Formula & Symmetry & Case & Method & Remark & Result \\
\hline
HfZr3O8 & P-4m2 & -1.5% biaxial strain in the (001) plane & SevenNet-0 (machine-learned potential) & - & total energy per atom referenced to zero strain 8.341 meV atom⁻¹; mean biaxial stress (tension positive) -7.730 GPa \\
trigonal Hf$_2$NbO$_6$ & P$\bar{3}$m1 & -3.6% axial strain along [0001] at fixed cross-section & MACE-MPA-0 (machine-learned potential) & - & total energy per atom referenced to zero strain 15.66 meV atom⁻¹; uniaxial stress σ (positive in tension) -13.35 GPa \\
monoclinic GaAl$_2$N$_3$ & Cm & -1% isotropic strain within the (001) plane & MACE-MPA-0 (machine-learned potential) & - & total energy per atom referenced to zero strain 2.339 meV atom⁻¹; mean biaxial stress (tension positive) -3.448 GPa \\
monoclinic In$_2$GeSiO$_7$ & Cm & +1.5% isotropic strain within the (100) plane & r2SCAN meta-GGA & - & total energy per atom referenced to zero strain 3.674 meV atom⁻¹; mean biaxial stress (tension positive) 3.116 GPa \\
monoclinic Ge$_5$C$_7$ & Cm & -0.75% isotropic strain within the (010) plane & PET-OMAD-S (machine-learned potential) & - & total energy per atom referenced to zero strain 0.899 meV atom⁻¹; mean biaxial stress (tension positive) -1.579 GPa \\
orthorhombic Al$_2$TaNbO$_8$ & Pnc2 & -0.75% isotropic strain within the (100) plane & DFT (PBEsol) & - & total energy per atom referenced to zero strain 1.633 meV atom⁻¹; mean biaxial stress (tension positive) -3.220 GPa \\
TaMoSe4 & - & sheet, +1.5% uniaxial strain in its plane, at right angles to a shortest lattice vector & PET-MAD-S 1.6 (machine-learned potential) & - & total energy per atom referenced to zero strain 1.926 meV atom⁻¹; in-plane uniaxial stress (+ tensile, − compressive) 1.235 N/m \\
CdZnS2 & P3m1 & +1.2% biaxial strain in the (0001) plane & DFT (PBE) & - & total energy per atom referenced to zero strain 1.933 meV atom⁻¹; mean biaxial stress (tension positive) 1.234 GPa \\
monoclinic PdPtCo$_2$O$_4$ & C2/m & -3% isotropic strain within the (100) plane & DFT (PBEsol) & doubtful & total energy per atom referenced to zero strain 26.56 meV atom⁻¹ \\
tetragonal Ag$_2$PbGeSe$_4$ & I$\bar{4}$ & uniaxial strain ε = -1% along [110] & DFT (PBE) & - & total energy per atom referenced to zero strain 0.264 meV atom⁻¹; uniaxial stress σ (positive in tension) -0.271 GPa \\
FeB-type TiSi & Pnma & -0.8% biaxial strain in the (010) plane & PET-MAD-S 1.6 (machine-learned potential) & - & total energy per atom referenced to zero strain 1.635 meV atom⁻¹; mean biaxial stress (tension positive) -2.133 GPa \\
AlTaO4 & C2/m & +4.5% shear strain between [010] and [001] & DFT (PBE) & - & total energy per atom referenced to zero strain 5.419 meV atom⁻¹; σ$_{shear}$ 3.190 GPa \\
low kalsilite (KAlSiO$_4$) & - & +2% biaxial strain parallel to (0001), zero out-of-plane strain & DFT (PBEsol) & - & total energy per atom referenced to zero strain 3.755 meV atom⁻¹; mean biaxial stress (tension positive) 2.289 GPa \\
tetragonal BaTiO3 & P4mm & +1% uniaxial strain along [100], other dimensions held & r2SCAN meta-GGA & - & total energy per atom referenced to zero strain 0.982 meV atom⁻¹; uniaxial stress σ (positive in tension) 2.857 GPa \\
SiO2 & P6222 & +1.5% biaxial strain in the (10-10) plane & DFT (PBE) & - & total energy per atom referenced to zero strain 3.971 meV atom⁻¹; mean biaxial stress (tension positive) 3.032 GPa \\
orthorhombic RuCoNiSi$_6$ & Imm2 & under +4.5% shear between [100] and [001] & PET-OMat-S (machine-learned potential) & - & total energy per atom referenced to zero strain 3.056 meV atom⁻¹; σ$_{shear}$ 1.587 GPa \\
monoclinic InGa$_3$O$_6$ & Cm & -2% isotropic strain within the (010) plane & GFN1-xTB (tight binding) & - & total energy per atom referenced to zero strain 6.967 meV atom⁻¹; mean biaxial stress (tension positive) -4.825 GPa \\
trigonal WMoN$_2$ & P3m1 & +3.6% axial strain along [11$\bar{2}$0] at fixed cross-section & DFT (PBEsol) & doubtful & total energy per atom referenced to zero strain 24.31 meV atom⁻¹ \\
monoclinic HfTa$_2$Nb$_2$C$_5$ & Cm & +1.6% biaxial strain parallel to (001), zero out-of-plane strain & DFT (PBEsol) & doubtful & total energy per atom referenced to zero strain 13.67 meV atom⁻¹ \\
MgZnSi2O6 & Cm & +0.5% biaxial strain in the (100) plane & rigid-ion Morse (force field) & - & total energy per atom referenced to zero strain 0.443 meV atom⁻¹; mean biaxial stress (tension positive) 1.413 GPa \\
monoclinic CdHgZn$_2$S$_4$ & Cm & -3.6% biaxial strain parallel to (010), zero out-of-plane strain & Stillinger-Weber (force field) & - & total energy per atom referenced to zero strain 38.38 meV atom⁻¹; mean biaxial stress (tension positive) -8.313 GPa \\
Zn2SeS & P3m1 & -1% uniaxial strain along [11-20] & PET-OMat-S (machine-learned potential) & - & total energy per atom referenced to zero strain 0.547 meV atom⁻¹; uniaxial stress σ (positive in tension) -0.814 GPa \\
rhombohedral KPd$_2$O$_3$ & R$\bar{3}$m & +1% isotropic strain within the (0001) plane & DFT (PBE) & - & total energy per atom referenced to zero strain 1.579 meV atom⁻¹; mean biaxial stress (tension positive) 1.537 GPa \\
InAl5Sb6 & C222 & +3.6% uniaxial strain along [100], other dimensions held & PET-OMat-S (machine-learned potential) & - & total energy per atom referenced to zero strain 8.556 meV atom⁻¹; uniaxial stress σ (positive in tension) 2.416 GPa \\
Ga4TeSeS2 & P3m1 & [1-100] axis strained uniaxially by -1% & optB88-vdW & - & total energy per atom referenced to zero strain 0.523 meV atom⁻¹; uniaxial stress σ (positive in tension) -0.716 GPa \\
MgAl2CGe & P3m1 & +1.2% uniaxial strain along [0001] & PET-OMat-S (machine-learned potential) & - & total energy per atom referenced to zero strain 0.448 meV atom⁻¹; uniaxial stress σ (positive in tension) 0.813 GPa \\
Pb$_2$SSe & - & 2D sheet, in-plane uniaxial ε = -1%, ⊥ shortest lattice translation & DFT (PBE) & - & total energy per atom referenced to zero strain 0.361 meV atom⁻¹; in-plane uniaxial stress (+ tensile, − compressive) -0.252 N/m \\
B2 ruthenium monoaluminide & Pm$\bar{3}$m & +1.5% isotropic strain within the (111) plane & PET-MAD-S 1.6 (machine-learned potential) & - & total energy per atom referenced to zero strain 7.225 meV atom⁻¹; mean biaxial stress (tension positive) 5.724 GPa \\
monoclinic TiWN & Cm & -2.25% biaxial strain parallel to (001), zero out-of-plane strain & PET-OMAD-S (machine-learned potential) & - & total energy per atom referenced to zero strain 22.62 meV atom⁻¹; mean biaxial stress (tension positive) -14.44 GPa \\
WZ gallium monoarsenide & - & under +2.25% shear between [11$\bar{2}$0] and [1$\bar{1}$00] & bond-order (force field) & - & total energy per atom referenced to zero strain 1.475 meV atom⁻¹; σ$_{shear}$ 0.922 GPa \\
HfNbO4 & R-3m & +1.2% uniaxial strain along [0001] & CHGNet 0.3.0 (machine-learned potential) & - & total energy per atom referenced to zero strain 0.913 meV atom⁻¹; uniaxial stress σ (positive in tension) 1.989 GPa \\
orthorhombic Ca$_3$ZnF$_8$ & Cmmm & -3.6% biaxial strain parallel to (100), zero out-of-plane strain & MACE-MPA-0 (machine-learned potential) & - & total energy per atom referenced to zero strain 24.34 meV atom⁻¹; mean biaxial stress (tension positive) -7.698 GPa \\